Calculated properties

According to RPBE against the same structure relaxed again, rock-salt HfN (Fm-3m) (compare: structure) has an energy in RPBE above the lower structure in its try's report of 24 meV per atom.